gaseous GaCl2(StBu), name: (tert-butanethiolato)dichlorogallium by r²SCAN-D4//ωB97X-D3(BJ) (remark: not checked against measurements) -> VIE 9.29 eV, adiabatic IE 8.88 eV, adiabatic electron affinity EA_ad 1.56 eV, vertical electron detachment energy of the anion 2.69 eV
gaseous CrI2, name: chromium diiodide by r²SCAN-D4//ωB97X-D3(BJ) (remark: not checked against measurements) -> VIE 8.43 eV, adiabatic ionization energy (AIE) including structural rearrangement of the cation 8.90 eV, adiabatic electron affinity EA_ad 2.91 eV
gaseous Pt(MeCp)Me2, name: dimethyl(methylcyclopentadienyl)platinum by B2GP-PLYP-D3(BJ)//ωB97X-D3(BJ) (remark: not checked against measurements) -> VIE 6.73 eV, adiabatic IE 6.53 eV, EA_v 1.17 eV, adiabatic electron affinity EA_ad 1.63 eV, vertical electron detachment energy of the anion 2.26 eV
gaseous MgF(OH), name: fluoro(hydroxo)magnesium by B2GP-PLYP-D3(BJ)//ωB97X-D3(BJ) (remark: not checked against measurements) -> VIE 11.32 eV, adiabatic IE 10.84 eV, EA_v 0.13 eV, adiabatic electron affinity EA_ad 0.49 eV, vertical electron detachment energy of the anion 1.08 eV
gaseous TeH(SMe), name: hydrido(methanethiolato)tellurium by r²SCAN-D4//ωB97X-D3(BJ) (remark: not checked against measurements) -> VIE 8.53 eV, adiabatic IE 7.90 eV, adiabatic electron affinity EA_ad 0.97 eV, vertical electron detachment energy of the anion 1.78 eV
gaseous CH3CHF, name: 1-fluoroethyl radical by ωB97M-V//ωB97X-D3(BJ) (remark: not checked against measurements) -> VIE 8.43 eV, vertical electron detachment energy of the anion 0.90 eV
gaseous Nb(NtBu)(NEt2)3, name: (tert-butylimido)tris(diethylamido)niobium (TBTDEN) by ωB97M-V//ωB97X-D3(BJ) (remark: not checked against measurements) -> VIE 7.19 eV, adiabatic IE 6.72 eV, adiabatic electron affinity EA_ad 0.08 eV, vertical electron detachment energy of the anion 0.83 eV
gaseous InMe(OH2), name: aqua(methyl)indium by CCSD(T)//ωB97X-D3(BJ) (remark: not checked against measurements) -> VIE 7.16 eV, adiabatic IE 6.84 eV, adiabatic EA (anion relaxes to weakly associated fragments) 0.22 eV, VDE (fragmented anion, loosely held together) 0.45 eV